DFT results

r2SCAN-D4//ωB97X-D3(BJ) gives the gas-phase DEA reaction MoOClBr + e⁻ → MoOCl + Br⁻ (remark: not checked against measurements) an Eth (thermochemical, 0 K) of 0.54 eV. r2SCAN + harmonic transition-state theory gives a Si dangling bond with two C back-bonds and one N back-bond near the nitridated SiO₂/4H-SiC(112̄0) interface (0.6 Å into the 4H-SiC from interface 1, total charge 0, reaction: Si-H + HF → Si-F + H2) (remark: one path at one site in one model; the products have a lower arrangement; only H's modes are counted; no tunnelling; not checked against measurements) a hydrogen-to-deuterium isotope effect on the backward reaction rate at 125 °C of 2.3 and a hydrogen-to-deuterium isotope effect on the backward reaction rate at 400 °C of 2.1. HISS gives the F dopant at the O site of amorphous In-Ga-O with cation ratio In:Ga = 1:2 (at an O site originally bonded to Ga at 1.78 Å, In at 2.05 Å, In at 2.12 Å, Fermi level at the conduction band minimum, against ½F2 and ½O2) (remark: a learned potential made the glass; not checked against measurements; one site in one model; includes a lasting rearrangement of the glass) an E^f (q = -1) of -0.25 eV. r2SCAN on HSE06 geometries gives an oxygen vacancy defect in monoclinic HfO2 in P21/c, #14 (charge +1, spin 1/2, on the O site with 3 Hf at a mean 2.08 Å, about C1 symmetry, nucleus: O with 4 Hf at 2.11 to 2.31 Å, 4.41 Å from the atom with the most spin) (remark: in a test radical the isotropic part was over 25% off the all-electron value) a ¹⁷O Fermi contact term of -16.0 MHz and a uniaxial hyperfine constant b of the oxygen-17 nucleus (A∥ = a + 2b) of -4.64 MHz.